| Compound | Symmetry | System | Method | Remark | Result |
|---|---|---|---|---|---|
| As4BGa2In (010) surface | Cm | 3.9 Å slab | DFT (LDA) | doubtful: it includes the strain energy of another functional's geometry | E_surf 0.57 J m-2 |
| Tl4Cr2F2I5Cl | C2/m | - | DFT-HSE06 | - | magnetization M 0.57 μB/atom |